HSE predicts that the (100) facet of Nb2BaO6 in No. 55 (terminated by O over O and O, from the bulk band edges) has an electron affinity χ of 3.13 eV.
HSE gives the (010) surface of beta-ReCl4 in P2/c (ending in Cl over Cl, from the bulk band edges) an electron affinity χ of 4.94 eV.
r²SCAN+U predicts that the (100) facet of CoY2BaO5 in No. 62 (terminated by 2 O over Y, from the bulk band edges) has an electron affinity χ of 1.41 eV.
HSE predicts that the (100) facet of V2CrKO7 in No. 13 (terminated by half a layer of K over O, from the bulk band edges) has an electron affinity χ of 2.17 eV.
HSE gives the (100) facet of Nb2Ba2O7 in No. 36 (terminated by Nb2Ba2O7 over Nb2Ba2O7, from the bulk band edges) an electron affinity χ of 1.93 eV.
r²SCAN gives the (11-4) surface of Cu10Hg3Zn2Sn5S20 in C2 (ending in Cu10S10 over Hg3Zn2Sn5S10, from the bulk band edges) an electron affinity χ of 5.48 eV.
HSE gives the (010) surface of BaSrMgSbP in Cmc21 (ending in Ba over P, from the bulk band edges) an electron affinity χ of 1.09 eV.
HSE gives the (20-1) facet of C14H10HgN6S2 in No. 15 (terminated by CNS (out of CHNS) over H (out of CH2), H (out of CH), half a layer of C, half a layer of C, Hg, HN, half a layer of C, half a layer of C, CHNS, C (out of CH), CH (out of CH2) and 2 N, from the bulk band edges) an electron affinity χ of 4.06 eV.
r²SCAN gives the (100) facet of Ti2Al5NaO12 in No. 55 (terminated by O over Ti, Al and 2 O, from the bulk band edges) an electron affinity χ of 5.25 eV.
HSE predicts that the (100) facet of LiH2PO3 in No. 33 (terminated by O over Li, from the bulk band edges) has an electron affinity χ of -0.62 eV.
r²SCAN+U gives the (210) facet of cubic perovskite NiKF3 (terminated by half a layer of KF over NiF2, from the bulk band edges) an electron affinity χ of 1.49 eV.
r²SCAN+rVV10 predicts that the (100) facet of Cd4Te3Se in No. 215 (terminated by half a layer of Cd over 2 Te, from the bulk band edges) has an electron affinity χ of 4.33 eV.
r²SCAN gives the (0001) facet of IrAl2In2Ba5O13Cl in No. 194 (terminated by half a layer of BaOCl over Al, from the bulk band edges) an electron affinity χ of 4.22 eV.
r²SCAN gives the (103) facet of Be3ZnO4 in No. 121 (terminated by half a layer of O over Zn, from the bulk band edges) an electron affinity χ of 1.68 eV.
r²SCAN gives the (210) facet of ZnCa3O4 in No. 123 (terminated by Ca2O2 over CaZnO2, from the bulk band edges) an electron affinity χ of 0.56 eV.
r²SCAN+rVV10 gives the (001) facet of WBaS4 in No. 14 (terminated by S over S and S, from the bulk band edges) an electron affinity χ of 4.47 eV.
r²SCAN+U gives the (100) facet of MnCa2O4 in No. 139 (terminated by MnCa2O4 over MnCa2O4, from the bulk band edges) an electron affinity χ of 3.83 eV.
r²SCAN gives the (210) facet of rock-salt TbN (terminated by TbN over TbN, from the bulk band edges) (remark: 4f levels left out) an electron affinity χ of 3.01 eV.
HSE predicts that the (0001) facet of HfS2 in No. 194 (terminated by S over Hf, from the bulk band edges) has an electron affinity χ of 5.09 eV.
HSE predicts that the (11-1) facet of SnSi2O6 in No. 15 (terminated by O over Si, from the bulk band edges) has an electron affinity χ of 4.43 eV.
HSE predicts that the (001) facet of sarabauite CaSb10O10S6 (terminated by O over S, from the bulk band edges) has an electron affinity χ of 3.67 eV.
r²SCAN+rVV10 gives the (0001) surface of hexagonal GaTe in P63/mmc (ending in Te over Ga, from the bulk band edges) an electron affinity χ of 4.17 eV.
r²SCAN+U gives the (010) facet of Cs2NiN4O12 in No. 2 (terminated by O (out of 3 O) over N, 2 O (out of 3 O) and O, from the bulk band edges) an electron affinity χ of 3.31 eV.
HSE gives the (110) surface of MgTe in F-43m (ending in MgTe over MgTe, from the bulk band edges) an electron affinity χ of 3.03 eV.